First-principles data

PET-OMat-S (machine-learned potential) gives substitutional Mn on the Al site (next to 1 C and 3 N) in Al8C3N4 (R-3m) (site fraction 1/24) a substitution energy of 2.43 eV.
PBEsol predicts that substitutional Sb on the Zn site (site 2 of 3) in 6H-zinc sulfide (site fraction 1/18) has a total spin moment per cell of 1 μ_B and a highest spin magnetic moment among all atomic sites of 0.313 μ_B.
HSE06 gives substitutional P on the O site in FrSbO3 (R-3) (site fraction 1/18) a calculated widest gap in the density of states around E_F of 2.248 eV, a calculated energy of the lowest unoccupied state relative to the highest occupied state of 2.248 eV, a total spin moment per cell of 1 μ_B and a highest spin magnetic moment among all atomic sites of 0.594 μ_B.
PBEsol predicts that the (110) surface of Mg2Zr2Ti (I4/mmm) (8.5-Å-thick slab) has a specific surface energy of 1.46 J/m^2.
PBEsol gives MgFe2 (P6_3/mmc) an electronic DOS in a window of about ±0.4 eV centered on the Fermi energy of 1.002 states/eV per atom, a near-E_F spin polarization of -8.98 % and a highest spin magnetic moment among all atomic sites of 1.720 μ_B.
GFN1-xTB (tight binding) gives substitutional Al on the Ge site (next to 2 C and 2 Ge) in Ge4SiC (I-4m2) (site fraction 1/20) an electronic DOS in a window of about ±0.4 eV centered on the Fermi energy of 0.204 states/eV per atom.
PET-OMat-S (machine-learned potential) gives the (100) surface of In3B2PAs4 (Imm2) (3.8-Å-thick slab) a specific surface energy of 0.32 J/m^2.
HSE06 gives substitutional Zn on the Al site (site 2 of 2) in D022 vanadium trialuminide (site fraction 1/27) an electronic DOS in a window of about ±0.4 eV centered on the Fermi energy of 0.245 states/eV per atom.
r2SCAN+SOC predicts that Bi substituting for Sb in Mg3Pd4Sb (R-3m) (1 in 4) (remark: doubtful: it includes the strain energy of another functional's geometry) has a substitution energy of 0.90 eV.
r2SCAN+D3(BJ)-ATM gives the (11-20) surface of HgAlSCl (P3m1) (3.6-Å-thick slab) a calculated electronic band gap of 2.60 eV.
PBEsol+DMFT gives the (100) surface of Mn2FeCo (I-4m2) (5.2-Å-thick slab) a largest long-lived d-shell local moment in the paramagnetic state of 3.424 μ_B and a largest instantaneous d-shell magnetic moment of 3.608 μ_B.
LDA gives the (11-20) surface of vanadium digermanide (P6_222) (6.3-Å-thick slab) (remark: doubtful: it includes the strain energy of another functional's geometry) a specific surface energy of 1.61 J/m^2.
r²SCAN predicts that InGa3AsSb3 (Cm) has an electronic DOS in a window of about ±0.4 eV centered on the Fermi energy of 0.380 states/eV per atom.
r²SCAN gives a two-dimensional crystal of ordered MoTeSe0.5S0.5 (remark: doubtful) an ionization potential (IP) of 5.35 eV.
OFR2 predicts that substitutional Al on the Sn site in Pd7Sn (Fm-3m) (site fraction 1/4) has a substitution energy of -0.48 eV.
r2SCAN-L predicts that B19 MoRh (Pmma) (remark: doubtful: it includes the strain energy of another functional's geometry) has a ΔH_f of -0.17 eV atom⁻¹.